{"formula": "NaSrAs", "sg": "F-43m", "xc": "r2SCAN", "remark": "doubtful", "m_h* (harmonic average over directions) [m0]": 1.267}
{"formula": "Ga2NP", "case": "(110)-oriented film, roughly 9 angstroms thick, using the ordered phase's crystallographic axes, outermost phosphorus atoms replaced by antimony", "xc": "r2SCAN-L", "computed smallest valence-to-conduction band gap at the same k-point [eV]": 1.583}
{"formula": "CaScSb", "sg": "I4/mmm", "case": "(100) surface, 4.5 Å film", "xc": "vdW-DF-cx", "density of states N(E) averaged over approximately E_F ± 0.2 eV [states/eV per atom]": 2.053}
{"formula": "ScCo", "sg": "No. 221", "xc": "TASK", "max. atomic spin moment m_s [Bohr magnetons]": 1.238}